## 3C-GaP, V_Ga–Hᵢ center, in its lowest form at each charge
DFT-HSE06 results
remark: not checked against measurements
relaxation volume (charge -1, Fermi level at the valence band top): -4.4 Å³
relaxation volume (charge -1, Fermi level at the conduction band bottom): -1.3 Å³
slope of the formation energy with tensile biaxial strain in the (001) plane (charge -1, Fermi level at the valence band top, minimum over orientations): 4 meV/%
slope of the formation energy with tensile biaxial strain in the (001) plane (charge -1, Fermi level at the valence band top, maximum over orientations): 40 meV/%
slope of the formation energy with tensile strain under uniaxial stress along [110] (charge -1, Fermi level at the valence band top, minimum over orientations): -15 meV/%
slope of the formation energy with tensile strain under uniaxial stress along [110] (charge -1, Fermi level at the valence band top, maximum over orientations): 32 meV/%